Simulation summary

rev-vdW-DF2 gives the H-transfer step from adsorbed CH3N to the Ru(0001) surface, CH3N* → CH2N* + H* a length of the breaking C-H bond in the transition state of 1.55 angstrom, a transition-state imaginary-mode wavenumber with immobile slab atoms, sign dropped of 858 cm^-1, a transition-state net Bader charge of the adsorbate of -0.59 e and a ΔZPE‡ (forward) of -0.15 eV.